Compound & Symmetry & Case & Theory & Result \\
\hline
Ga6Al2TeSe7 & P3m1 & at 2 GPa & r²SCAN+D3(BJ) & unit-cell parameter a 3.751 Å; c-axis length 31.38 Å; theoretical density 5.006 g/cc; nearest-neighbor distance averaged over all atoms 2.443 Å; shortest Se nearest-neighbour distance 2.431 Å; longest center-to-vertex distance in the Se coordination polyhedron 2.457 Å \\
Co9Nb2Zr & I4/mmm, tetragonal & - & PBE & unit-cell parameter a 3.681 Å; c-axis length 22.38 Å \\